| Formula | Case | Theory | Remark | Adsorption energy, defined as E(adsorbate/surface) − E(surface) − E(free adsorbate) [eV] |
|---|---|---|---|---|
| AlHMe2 adsorbed on Si0.5Ge0.5(100)-(2×1), with one H on each dimer atom | undissociated, 0.82 molecules/nm² | ωB97M-V//r²SCAN+rVV10 | not checked against measurements; one random arrangement of the alloy; counts from the monomer, though the vapour can be largely dimers | -0.80 |
| AlMe2Cl adsorbed on β-Si3N4(0001) with 6.0 Cl and 6.0 NH per nm² | undissociated, 0.67 molecules/nm² | CCSD(T)-corrected RPA+rSE//r²SCAN+rVV10 | not checked against measurements; counts from the monomer, though the vapour can be largely dimers; at best metastable, as a reacted form is lower in r2SCAN+rVV10 | -0.40 |
| N2O on fluorinated r-TiO2(110) with terminal and bridging F densities of 5.2 and 5.2 nm⁻² | undissociated, 0.87 molecules/nm² | rev-vdW-DF2//r²SCAN+rVV10 | not checked against measurements; depends on the slab's thickness; the surface is metastable, as it has a lower form | -0.15 |
| HCHO adsorbate on a hydroxylated α-Al2O3(0001) surface with a bridging OH coverage of 15.3 per nm² | undissociated, 0.73 molecules/nm² | ωB97M-V//r²SCAN+rVV10 | not checked against measurements | -0.43 |